{"compound": "(021) Ag2ZnBr2Cl2 surface", "space_group": "No. 5", "method": "r2SCAN+rVV10", "E_surf [J/m^2]": 0.3}